[rev-vdW-DF2] splitting of an adsorbed N2 molecule into 2 N adatoms on Si-precovered Mo(110), Si coverage 16.9 nm⁻², A = 1.12 nm² (remark: this method missed its lab check on clean surfaces' barriers; the barrier may be too high, as the path starts above the reactants' lowest state; a lower path, on which other bonds change too, may exist; it binds differently on the clean surface): change in transition-state energy from the clean surface, with both energies relative to the gas = 2.30 eV
[optB88-vdW//rev-vdW-DF2] the reaction Ru(EtCp)(dmpd)* → Ru(CH3C(CH)CHC(CH2)CH3)(EtCp)* + H* on Ru(0001) precovered with 7.5 NH per nm², 1.59 nm² cell, dmpd: 2,4-dimethylpentadienyl (remark: the same calculation in rev-vdW-DF2 missed its lab check on clean surfaces' barriers; it binds differently on the clean surface): change in transition-state energy from the clean surface, with both energies relative to the gas = 0.76 eV
[rev-vdW-DF2] reaction Al(Me-amd)* → Al* + Me-amd* on Al-terminated θ-CuAl2(001) precovered with 10.9 Al per nm², 1.46 nm² cell, Me-amd: N,N'-dimethylacetamidinate (remark: this method missed its lab check on clean surfaces' barriers; the saddle has no imaginary mode on a rigid slab; the surface itself rearranges): change in transition-state energy from the clean surface, with both energies relative to the gas = -0.04 eV
[rev-vdW-DF2] reaction Mo((CH3)3CN)2(N(CH3)2)2* → Mo((CH3)3CN)2(N(CH3)2)* + N(CH3)2* on Si-terminated tetragonal MoSi2(112) precovered with 15.7 Si per nm², A = 1.65 nm² (remark: this method missed its lab check on clean surfaces' barriers; the surface itself rearranges; the layer rearranges into a lower form than its reference; the search may have missed a lower arrangement of the layer; the layer is metastable; the clean surface was searched harder than the layer; it binds differently on the clean surface): change in transition-state energy from the clean surface, with both energies relative to the gas = 0.29 eV
[rev-vdW-DF2] reaction Al(CH3)3* → Al(CH3)2* + CH3* on Al/Ni-terminated NiAl(110) precovered with 0.6 iPr-amd per nm², 1.64 nm² cell, iPr-amd: N,N'-diisopropylacetamidinate (remark: this method missed its lab check on clean surfaces' barriers; the clean surface's cell may differ in width): change in transition-state energy from the clean surface, with both energies relative to the gas = -0.04 eV
[rev-vdW-DF2] IrF dissociation step (IrF(a) → Ir(a) + F(a)) on Ir(111) with an existing silicon adlayer of 16.5 atoms/nm², A = 1.03 nm² (remark: this method missed its lab check on clean surfaces' barriers; the layer has a lower arrangement that the search missed; the barrier may be far too high, as the path may not begin at the reactant's lowest pose; the surface itself rearranges; counts from the reactant's rearranged layer; the top may be too high, as its layer is in a higher form than the reactant's; the layer is metastable): change in transition-state energy from the clean surface, with both energies relative to the gas = -2.55 eV
[RPBE//rev-vdW-DF2] the reaction NH3* → NH2* + H* on Rh(111) precovered with 1.3 acac per nm², 1.57 nm² cell, acac: acetylacetonate (remark: the clean surface's cell may differ in width): change in transition-state energy from the clean surface, with both energies relative to the gas = -0.07 eV
[RPBE//rev-vdW-DF2] reaction Ir(EtCp)(cod)* → Ir(cyclo[CH2CH2CHCHCH2CHCHCH])(EtCp)* + H* on Al/Ir-terminated IrAl(110) precovered with 4.5 Al per nm², 1.79 nm² cell, cod: 1,5-cyclooctadiene (remark: it binds differently on the clean surface): change in transition-state energy from the clean surface, with both energies relative to the gas = -1.35 eV